Calculated properties

1. Cs2KRbTe4Se2 (Cm): DFT (LDA) average electron effective mass 0.44 mₑ